Computed values

When rhombohedral Al2SeS (#160) is calculated with r²SCAN+rVV10, the volume is 23 Å³ per atom.